Computed values

Within r2SCAN meta-GGA, alpha-diplatinum silicide is found to have a DOS within ~0.2 eV of EF of 0.238 states/eV per atom and a ⟨vF⟩ of 11.10 10⁵ m/s.

Within DFT (PBE), orthorhombic Ti2MoN3 [Immm] is found to have a formation energy of -1.23 eV atom⁻¹.

Within DFT-LDA, rhombohedral Ta2MoCo9 [R3m] (-1.6% biaxial strain in the (0001) plane) is found to have a V/N of 10.9 Å3/atom.

tetragonal TaGeSi [I4mm] (+0.75% biaxial strain in the (001) plane) was studied in DFT (PBEsol), where its DOS within ~0.2 eV of EF equals 0.290 states/eV per atom and its ⟨vF⟩ equals 7.519 10⁵ m/s.

Within MEAM (force field), orthorhombic FeCoNi [Imm2] is found to have a V/N of 11.4 Å3/atom.

ψ-Au3In2 was studied in r2SCAN meta-GGA (remark: doubtful: it includes the strain energy of another functional's geometry), where its formation energy equals -0.21 eV atom⁻¹.

Within DFT (PBE), In4AlBAs6 [C222] is found to have a ρ of 5.181 g/cm3, a mean nearest-neighbour distance of 2.437 Å, a cell parameter a of 5.838 Å, a length of lattice vector b of 17.78 Å, a lattice parameter c of 5.845 Å and an average distance from the B site to its 4 nearest neighbors of 2.181 Å.

Within DFT-LDA, tetragonal Sr2TiVO6 [P4/mmm] is found to have a DOS within ~0.2 eV of EF of 0.262 states/eV per atom, a DOS spin polarization near EF of 31.54 % and a highest spin magnetic moment among all atomic sites of 0.462 μ_B.